DFT results

[optB88-vdW//rev-vdW-DF2] the reaction BHOC(CH3)(CHC(CH3)(O))* → BOC(CH3)(CHC(CH3)(O))* + H* on Mo(110) (remark: the same calculation in rev-vdW-DF2 missed its lab check): activation energy from the adsorbed reactant = 0.33 eV
[optB88-vdW//rev-vdW-DF2] reaction H2* → 2 H* on Ru(0001) precovered with 2.5 chd per nm², 1.59 nm² cell, chd: 1,3-cyclohexadiene (remark: the same calculation in rev-vdW-DF2 missed its lab check on clean surfaces' barriers; an adsorbed state may be short-lived): activation energy from the adsorbed reactant = 0.02 eV
[rev-vdW-DF2] reaction SiOC(CH3)(CHC(CH3)(O))* → acac* + Si* on Si-terminated NiSi2(111), acac: acetylacetonate (remark: this method missed its lab check): activation energy from the adsorbed reactant = 1.02 eV
[optB88-vdW//rev-vdW-DF2] SiH₃F(a) → SiH₃(a) + F(a) on the Si-terminated (112) face of the tetragonal polymorph of WSi₂ (remark: the same calculation in rev-vdW-DF2 missed its lab check): activation energy from the adsorbed reactant = 0.64 eV, ETS − E(gas-phase reactant) = 0.32 eV
[r²SCAN+rVV10//rev-vdW-DF2] the reaction cyclo[CCH2CH2CH(O)CHCH2CH2CH]* → cyclo[CCH(O)CH2CH2CCHCH2CH2]* + H* on Rh(111) (remark: the same calculation in rev-vdW-DF2 missed its lab check; the slab's lower magnetic state isn't used): activation energy from the adsorbed reactant = 0.16 eV
[rev-vdW-DF2] CH₃CH₂CH₂CH₂* dissociation to CH₃CH₂CHCH₂* + H* at the (211) surface of iridium (remark: this method missed its lab check): activation energy from the adsorbed reactant = 0.17 eV
[rev-vdW-DF2] SiH₃* → SiH₂* + H* on C49 TiSi₂(021) (Si-terminated, a < c < b setting) (remark: this method missed its lab check): activation energy from the adsorbed reactant = 0.55 eV
[RPBE//rev-vdW-DF2] scission of NiI* into Ni* and I* on a NiAl(110) surface exposing both Al and Ni: activation energy from the adsorbed reactant = 0.44 eV